Computed values

InAl4AsP4 (space group Imm2) by HSE -> mass density 3.207 g/cc, average nearest-neighbor distance ⟨dNN⟩ 2.395 Å, lattice parameter a 3.945 Å, b lattice parameter 19.82 Å, lattice parameter c 5.583 Å, mean nearest-neighbour (NN) distance of phosphorus for a coordination number of 4 2.402 Å
CaTi2In3Ga (space group Fmm2) by r²SCAN -> mass density 6.204 g/cc, average nearest-neighbor distance ⟨dNN⟩ 2.878 Å, lattice parameter a 5.568 Å, b lattice parameter 10.15 Å, lattice parameter c 10.41 Å, mean nearest-neighbour (NN) distance of gallium for a coordination number of 11 3.041 Å
cubic Nb8Mn3Fe5 (space group Pm-3m) by r²SCAN -> mass density 8.541 g/cc, average nearest-neighbor distance ⟨dNN⟩ 2.653 Å, lattice parameter a 6.134 Å, mean nearest-neighbour (NN) distance of manganese for a coordination number of 8 2.654 Å, mean nearest-neighbour (NN) distance of iron for a coordination number of 8 2.657 Å
zircon-type ScVO4 (space group I41/amd) by HSE -> mass density 3.773 g/cc, average nearest-neighbor distance ⟨dNN⟩ 1.768 Å, lattice parameter a 6.788 Å, lattice parameter c 6.109 Å, mean nearest-neighbour (NN) distance of scandium for a coordination number of 8 2.251 Å [lab value: density 3600 kg/m³, a = 6.779, c = 6.135 Å (zircon, 300 K, neutron powder diffraction)]
cubic Hf4Zr4Mo3WIr4 (space group P-43m) by r²SCAN -> mass density 13.61 g/cc, average nearest-neighbor distance ⟨dNN⟩ 2.840 Å, lattice parameter a 6.566 Å, mean nearest-neighbour (NN) distance of molybdenum for a coordination number of 8 2.842 Å, mean nearest-neighbour (NN) distance of tungsten for a coordination number of 8 2.848 Å
orthorhombic Ru2Sn3Pb (space group Fmm2) by r²SCAN -> mass density 10.53 g/cc, average nearest-neighbor distance ⟨dNN⟩ 2.797 Å, lattice parameter a 5.814 Å, b lattice parameter 9.187 Å, lattice parameter c 9.041 Å, mean nearest-neighbour (NN) distance of tin for a coordination number of 15 3.256 Å
monoclinic Pt5Te (space group C2/m) by GGA-PBEsol -> mass density 18.92 g/cc, average nearest-neighbor distance ⟨dNN⟩ 2.785 Å, lattice parameter a 8.969 Å, b lattice parameter 4.043 Å, lattice parameter c 5.648 Å, conventional unit-cell parameter β 109.1 °
tetragonal AlGa3P2As2 (space group I4/mmm) by GGA-PBEsol -> mass density 5.312 g/cc, average nearest-neighbor distance ⟨dNN⟩ 2.569 Å, lattice parameter a 5.207 Å, lattice parameter c 10.33 Å, mean nearest-neighbour (NN) distance of aluminum for a coordination number of 6 2.583 Å, mean nearest-neighbour (NN) distance of gallium for a coordination number of 6 2.601 Å
tetragonal Rb2SnBr5Cl (space group I4mm) by r²SCAN -> mass density 3.955 g/cc, average nearest-neighbor distance ⟨dNN⟩ 2.839 Å, lattice parameter a 7.573 Å, lattice parameter c 10.61 Å, average nearest-neighbor distance for bromine atoms 2.619 Å, average nearest-neighbor distance for chlorine atoms 2.460 Å
BaPbCu2Te4 (space group Imma) by r²SCAN -> mass density 6.724 g/cc, average nearest-neighbor distance ⟨dNN⟩ 2.776 Å, lattice parameter a 6.836 Å, b lattice parameter 6.846 Å, lattice parameter c 20.73 Å, mean nearest-neighbour (NN) distance of barium for a coordination number of 14 3.751 Å
ZrTi5Sn2 (space group Pmm2) by r²SCAN -> mass density 6.291 g/cc, average nearest-neighbor distance ⟨dNN⟩ 2.863 Å, lattice parameter a 4.801 Å, b lattice parameter 5.805 Å, lattice parameter c 5.380 Å, mean nearest-neighbour (NN) distance of titanium for a coordination number of 12 2.982 Å
triclinic K4AsP3H4 (space group P1) by GGA-PBEsol -> mass density 1.846 g/cc, average nearest-neighbor distance ⟨dNN⟩ 1.872 Å, lattice parameter a 6.058 Å, b lattice parameter 6.377 Å, lattice parameter c 8.204 Å, average nearest-neighbor distance for phosphorus atoms 1.464 Å
orthorhombic CaIn2O4 (space group Cmcm) by HSE -> mass density 6.276 g/cc, average nearest-neighbor distance ⟨dNN⟩ 2.164 Å, lattice parameter a 3.199 Å, b lattice parameter 10.56 Å, lattice parameter c 10.46 Å, mean nearest-neighbour (NN) distance of indium for a coordination number of 6 2.199 Å
orthorhombic MgAlGaGeN4 (space group Ima2) by r²SCAN -> mass density 4.549 g/cc, average nearest-neighbor distance ⟨dNN⟩ 1.872 Å, lattice parameter a 6.330 Å, b lattice parameter 6.396 Å, lattice parameter c 9.004 Å, mean nearest-neighbour (NN) distance of gallium for a coordination number of 4 1.970 Å
cubic Zr4Ag3Pd5Sn4 (space group P-43m) by r²SCAN -> mass density 9.524 g/cc, average nearest-neighbor distance ⟨dNN⟩ 2.865 Å, lattice parameter a 6.661 Å, mean nearest-neighbour (NN) distance of palladium for a coordination number of 8 2.878 Å, mean nearest-neighbour (NN) distance of silver for a coordination number of 8 2.896 Å
orthorhombic Cs2TaBr2Cl2I2 (space group Fmmm) by r²SCAN -> mass density 4.564 g/cc, average nearest-neighbor distance ⟨dNN⟩ 2.850 Å, lattice parameter a 10.84 Å, b lattice parameter 10.90 Å, lattice parameter c 11.47 Å, average nearest-neighbor distance for chlorine atoms 2.377 Å